Computed values

junction of two Cu3Au-type Al₃Sc(111) electrodes separated by a layer of F with an areal density of 3.5 atoms nm⁻², stacking from bottom to top, close-packed rows parallel, leads aligned
functional: r²SCAN
remark: this method missed its lab check; an idealized interface; the parted faces rebuild
separation energy per unit area at the weakest plane: 1.80 J m-2